Crystal	System	Functional	Remark	Result
aqueous conversion of [Ge(C3H2O4)2(H2O)2] (octahedral, singlet, ligand bound by 4 carboxyl O) to [Ge(C3H2O4)(C3H3O4)(OH)(H2O)2] (octahedral, singlet, ligand bound by 3 carboxyl O, protonated at carboxyl O)	balanced by liquid water; ligand, in any protonation state: malonate	LC-ωPBE-D3(BJ)/SMD//B3LYP-D4 with no outer waters	not checked against measurements	standard Gibbs energy change at 25 °C 11.5 kJ/mol
the gas-phase reaction MoCl5(NHtBu) → MoCl5 + NHtBu	-	a collision-limit estimate on ωB97M-V//PBE0-D3(BJ)	not checked against measurements; unsure, as CCSD(T) disagrees	log10 of an upper bound on the high-pressure rate constant in s⁻¹ (200 °C) 7.5; log10 of an upper bound on the high-pressure rate constant in s⁻¹ (300 °C) 9.7; log10 of an upper bound on the high-pressure rate constant in s⁻¹ (400 °C) 11.3
InGaZnO4 in a low-density amorphous state at 4.75 g/cm³	O atom (bonded to 1 In, 1 Ga and 1 Zn; to 2 In, 1 Ga and 1 Zn without the defect; 2.35 Å from the defect) at an O vacancy holding one H (charge +1; as H on metal; the missing O was bonded to 1 In, 1 Ga and 2 Zn; nearest metals Zn at 1.7 Å, Zn at 1.9 Å, Ga at 2.2 Å, In at 2.5 Å and Zn at 3.1 Å)	r²SCAN	such values missed their lab check; a learned potential made the glass	quadrupole coupling C_Q of ¹⁷O 4.72 MHz; field-gradient asymmetry η 0.70
clean (100) surface of MgO	F atom (bonded to 2 Mg of the surface) of reacted F2 (split into 2 × F (on Mg)), adsorbate coverage of 0.71 per nm²	r²SCAN+rVV10	other products may be lower	shortest bond length F-Mg (to the surface) 1.97 Å; longest bond length F-Mg (to the surface) 2.01 Å; height above the adsorbate-free surface's top heavy atom 1.7 Å
CHCCHCCHCHO on the (0001) surface of ruthenium	-	rev-vdW-DF2	this method missed its lab check	adsorption energy (negative if bound) -6.42 eV; formation energy (against CH4(g), H2O(g) and H2(g)) 5.22 eV
protolytic equilibrium [HfCl(OH)3(H2O)2] ⇌ [HfCl(OH)4(H2O)]⁻ + H⁺ in aqueous medium	-	ωB97M-V/SMD//B3LYP-D4 with no outer waters and a literature proton hydration energy	this method missed its lab check; the method's mean absolute error on like measurements is 4.1 log units	pKa at 25 °C 5.4; standard Gibbs energy of reaction at 25 °C 30.8 kJ/mol
4H-SiC(0001) slab with every top-layer silicon atom terminated by one OH group	reaction Mo(CO)6 → Mo(CO)5* + CO, 0.98 nm² surface unit cell	HSE06-D3(BJ)//r²SCAN+rVV10	not checked against measurements; on the hexagonally stacked one of this polytype's two terraces	reaction energy (from the separated reactants to the adsorbed products) 0.44 eV; reaction energy (from the separated reactants to the separated products) 0.60 eV; desorption energy of the gaseous product 0.16 eV
O_ad on free-standing ML 2H-MoS2	-	r²SCAN+rVV10	not checked against measurements	binding energy of the free neutral atom to the sheet (positive if bound) 3.40 eV
Ag in place of one Ir atom 0.3 Å below the Al/Ir-terminated IrAl(110) surface	-	RPBE on rescaled rev-vdW-DF2 geometries	the same calculation in rev-vdW-DF2 missed its lab check on pure metals	substitution energy (Ag taken from solid Ag, Ir returned to solid Ir) 0.75 eV; segregation energy (from the like site 4.4 Å deep, negative if this site is favored) -1.49 eV
polar orthorhombic ZrO2 (space group 29) with cation-site Mg at 3.12% and compensating O vacancies on 1.56% of the O sublattice	in-plane lattice fixed to the polar phase's (001) plane at 0% biaxial strain, most stable orientation of this phase, one Zr31MgO63 special quasirandom structure	GGA-PBEsol	not checked against measurements	energy relative to the polar Pca21 film 0.0 meV per formula unit
a-HfO2 (6.7 OH/nm²)	reaction O-H* + Hf(NMe2)4 → O-Hf(NMe2)3* + HNMe2 (Hf(NMe2)4 = tetrakis(dimethylamido)hafnium) at a full inhibitor layer of ethanethiol (bound by EtSH + OH* → C2H5S* + H2O; 3.3 per nm²), less one molecule per cell,, 1.19 nm² surface unit cell	r²SCAN+rVV10	an unconfirmed saddle; one patch of a glass that a learned potential made	Bader charge of the reacting O atom at the transition state -1.34 e; Bader charge of the reacting H atom at the transition state 0.44 e; Bader charge of the reacting Hf atom at the transition state 2.41 e; Bader charge of the reacting N atom at the transition state -1.17 e
monoclinic ZrO2 (P21/c) alloyed with Ce at 6.25% of the metal sites	zero pressure, one Zr30Ce2O64 SQS	r²SCAN+rVV10	-	effective coordination number of Ce 6.7; mean bond length of Ce 2.253 Å; effective coordination number of Zr 6.7; mean bond length of Zr 2.145 Å; effective coordination number of O 3.4; mean bond length of O 2.151 Å